CsSiTe<sub>3</sub> (Cc), neutral Cs-site vacancy (17-fold site), 40-atom supercell, elemental reference states | r2SCAN | formation energy: 3.32 eV
TiTe<sub>4</sub>, (110) surface slab, around 14 angstroms thick, outermost tellurium swapped out for sulfur | LDA (remark: doubtful) | density of states within about 0.2 eV of the Fermi energy: 0.324 states/eV per atom
AlTa<sub>4</sub>C<sub>3</sub> MAX phase, Cd on the Al site, with 25% cadmium | HISS | density of states within about 0.4 eV of the Fermi energy: 0.232 states/eV per atom
Zn<sub>4</sub>Ag (001) (Immm), t<sub>film</sub> = 6.8 Å | r2SCAN | density of states within about 0.2 eV of the Fermi energy: 0.329 states/eV per atom
CoMn<sub>2</sub>Ba<sub>3</sub>O<sub>9</sub> (R3m), neutral O-site vacancy (site 1 of 3), simulation box of 30 atoms | PBEsol | average outward movement of the atoms coordinating the defect site: 0.203 Å | greatest distance moved by any host atom: 0.204 Å
Ti4Pd5Zn (P4/mmm), Ni substituting for Pd (site 3 of 3), 1 in 20 | PBEsol (remark: doubtful) | spin polarization P close to the Fermi level: 0.00 % | total spin moment m<sub>s</sub> of the cell: 1.886 μ_B
NbTa<sub>11</sub> (Cmmm), Pb on the Ta site (site 2 of 5), with 9.09% lead | PBEsol | density of states within about 0.4 eV of the Fermi energy: 0.948 states/eV per atom
chalcopyrite AgGaSe2 (I-42d), Hg substituting for Ag, 1 in 10 | mBEEF (remark: doubtful: it includes the strain energy of another functional's geometry) | energy of substitution: 1.07 eV
InPt<sub>2</sub>MgBa (I-4m2), Cd on the In site, 1/5 substitution | r2SCAN | density of states within about 0.4 eV of the Fermi energy: 0.443 states/eV per atom
Pd<sub>6</sub>Sc<sub>3</sub>Lu<sub>2</sub>Y (Immm) | PET-OMAD-S (machine-learned potential) | volume: 18.7 Å³/atom
Al<sub>3</sub>GaIn<sub>2</sub>P<sub>6</sub> (P3m1), Hf on the In site (site 1 of 2), 1/6 substitution | MACE-MPA-0+D3(BJ) (machine-learned potential) | energy of substitution: -0.31 eV
HgK<sub>2</sub>Rb<sub>2</sub>P<sub>2</sub> (R-3m), S on the P site, 1/8 substitution | r2SCAN | energy of substitution: -0.67 eV
Zn<sub>4</sub>HgSeTe<sub>4</sub> (Cm) | r2SCAN | calculated band-gap energy: 0.91 eV
Zn<sub>2</sub>AuLaSi (Imm2) | HSE06 | calculated band-gap energy: 0.00 eV
PbCO<sub>2</sub>Cl (110) (C2/m), t<sub>film</sub> = 12.4 Å | PBEsol | valence band maximum below the vacuum level: 6.48 eV
Ga3AlN2P2 (R3m), (11-20) surface, 7.0 Å film | r2SCAN | valence band maximum below the vacuum level: 5.52 eV
LuCuAl (P31m) | AM05 | density of states within about 0.4 eV of the Fermi energy: 0.501 states/eV per atom
Ti2InN (P63/mmc), (10-10) surface, 7.9 Å film | LDA | density of states within about 0.2 eV of the Fermi energy: 0.960 states/eV per atom
Ta9As2Te16 (P1), close pair | r2SCAN+rVV10+SOC | density of states within about 0.4 eV of the Fermi energy: 0.392 states/eV per atom
NaLi<sub>2</sub>Ba<sub>3</sub>SbBi<sub>2</sub> (Amm2) | PBEsol | bulk elastic modulus: 28 GPa
Mo2Pd10CuAg3 (Amm2) | HSE06 | calculated band-gap energy: 0.00 eV
InAgFr<sub>2</sub>Cl<sub>6</sub> (Fm-3m), Zn on the In site, 1/4 substitution | PBEsol (remark: doubtful) | total spin moment m<sub>s</sub> of the cell: 0.223 μ_B | maximum local spin moment: 0.028 μ_B
Pd8Si2P (C2/m), (110) surface, 7.7 Å film | BLYP | density of states within about 0.2 eV of the Fermi energy: 0.398 states/eV per atom
IrMo (110) (P4/mmm), t<sub>film</sub> = 3.9 Å | LDA | workfunction: 4.87 eV
Sn4S6SeTe (P3m1), Al substituting for Sn (site 4 of 4), 1 in 16 | LDA (remark: doubtful: it includes the strain energy of another functional's geometry) | energy of substitution: -1.01 eV
Zn6Se5Te (Cm), neutral Te-on-Se antisite (site 4 of 5), 36-atom cell, from the pure elements | PET-OMat-S (machine-learned potential) | formation energy: 0.52 eV
Ca<sub>2</sub>NH (R-3m), neutral H-site vacancy, simulation box of 28 atoms | LDA (remark: doubtful) | calculated maximum gap around the Fermi energy: 0.882 eV
delta-GaSe (P63mc), Al substituting for Se (site 3 of 4), 1 in 24 | LDA (remark: doubtful: the moment doesn't fit the electron count, so bands are partly filled on this k-mesh) | total spin moment m<sub>s</sub> of the cell: 0.749 μ_B | maximum local spin moment: 0.200 μ_B
Cs2AgAuCl6 (I4/mmm) | B3LYP | calculated maximum gap around the Fermi energy: 1.988 eV | calculated energy separation between the highest filled and lowest empty states: 1.605 eV
Sn<sub>3</sub>GeSe<sub>4</sub> (P2/c) | MACE-MPA-0 (machine-learned potential) | volume: 26.4 Å³/atom
HfPtZn (Cmcm), (100) surface, 4.3 Å film | r2SCAN | surface energy σ: 1.94 J/m2
Sr<sub>4</sub>O<sub>3</sub>F<sub>2</sub> (C2/m) | PBEsol (remark: doubtful) | hole effective mass m<sub>h</sub>* harmonically averaged over directions: 2.054 mₑ